Computed values

Within r²SCAN, PtNi4W (F-43m, No. 216) is found to have a wavelength of the reflectance dip of 720 nm and a minimum reflectance of the dip of 66 %.